First-principles data

MgRh2Si2 (space group No. 139) by r2SCAN => mean Mg Bader volume 6.4 Å³, mean Rh Bader volume 20.9 Å³, mean Si Bader volume 14.8 Å³
Mn3O6Sn (space group No. 7) by r2SCAN+U => maximum spin moment within an atomic sphere 4.14 Bohr magnetons, mean spin-splitting energy over the uppermost 1 eV of the occupied bands 0.018 eV, average spin splitting within 1 eV above the conduction band minimum 0.017 eV
Ga4MgPt3Sr2 (space group No. 115) by r2SCAN => worst-axis ρ_0λ 29.6 ×10⁻¹⁶ Ω m²
O2SeSr2TeZn2 (space group No. 156) by r2SCAN => mean Sr Bader volume 18.9 Å³, mean Zn Bader volume 14.4 Å³, mean O Bader volume 18.5 Å³, mean Te Bader volume 39.4 Å³, mean Se Bader volume 33.4 Å³
CuHfPdRh (space group No. 47) by r2SCAN => intensity reflection coefficient at 450 nm 62 %, intensity reflection coefficient at 550 nm 61 %, intensity reflection coefficient at 633 nm 57 %, intensity reflection coefficient at 650 nm 57 %
Cs3O3SeV (space group No. 11) by r2SCAN+rVV10 => m_h* along b 3.8 m_0, m_h* (∥ a) 12 m_0
SrAuZn (space group Pnma) by r2SCAN => elastic modulus c44 25.9 GPa, elastic modulus c55 20.7 GPa, elastic modulus c66 15.4 GPa
GeMn3N (space group No. 63) by r2SCAN => total magnetic moment per atom 0.00 Bohr magnetons per atom [observed: GeMn3N (T4 tetragonal, I4/mcm): saturation moment per atom 0.158 μB (approximate, extrapolated to 0 K and infinite field)]
Ca3Pt4In7 (space group C2/m) by r2SCAN => mean Ca Bader volume 14.4 Å³, mean Pt Bader volume 28.9 Å³, mean In Bader volume 22.1 Å³
Cu3F12RhTl2 (space group No. 12) by r2SCAN+U => V_zz(Tl) 2.84 ×10²¹ V/m², asymmetry parameter of the electric field gradient at Tl 0.08, V_zz(Rh) -25.8 ×10²¹ V/m², asymmetry parameter of the electric field gradient at Rh 0.13
NiSc2Si (space group No. 38) by r2SCAN => worst-axis ρ_0λ 79.4 ×10⁻¹⁶ Ω m²
BaIn2Pd2 (space group No. 139) by r2SCAN => imaginary dielectric function ε_2 (interband only) at 0.5 eV 82, imaginary dielectric function ε_2 (interband only) at 0.75 eV 52, imaginary dielectric function ε_2 (interband only) at 1 eV 37, imaginary dielectric function ε_2 (interband only) at 1.25 eV 27, imaginary dielectric function ε_2 (interband only) at 1.5 eV 19, imaginary dielectric function ε_2 (interband only) at 2 eV 8.5
CaPbS4Sn2 (space group No. 10) by HSE06 => computed minimum direct band gap 0.40 eV, computed fundamental gap including spin–orbit effects 0.00 eV
B2BaO6Si (space group No. 148) by r2SCAN shifted to the HSE06 gap => index of refraction at 589 nm for light polarized perpendicular to the c-axis 1.73, refractive index at 589 nm for light polarized along c 1.69
Au12CaIn6 (space group No. 148) by r2SCAN => Ca 3d PDOS at E_F (states/eV/Ca atom) 0.23, Au 5d PDOS at E_F (states/eV/Au atom) 0.072, In 5s PDOS at E_F (states/eV/In atom) 0.13, In 5p PDOS at E_F (states/eV/In atom) 0.35
Al2La (space group No. 74) by r2SCAN => V_zz(Al) 1.30 ×10²¹ V/m², asymmetry parameter of the electric field gradient at Al 0.03, magnitude of C_Q(Al) 4.61 MHz, highest Al NQR frequency 1.38 MHz